First-principles data

Crystal	Case	Functional	Remark	C_Q(¹⁷O) [MHz]	Asymmetry parameter of the nuclear quadrupole interaction
low-density amorphous InGaZnO$_{4}$ (5.53 g/cm³)	O atom (of a hydroxyl; neighbours In at 2.08 Å (which has 4 O), In at 2.15 Å (5 O); H at 0.981 Å; 0.98 Å from the defect) at an O vacancy holding two H (charge +2; as one H on metal and a hydroxyl; the missing O was bonded to 4 In; nearest metals In at 2.3 Å, In at 2.3 Å, In at 2.3 Å, In at 2.6 Å and Ga at 3.6 Å)	HSE06 on r2SCAN geometries	such values missed their lab check; a learned potential made the glass; the sign means little, as η is near 1	6.55	0.79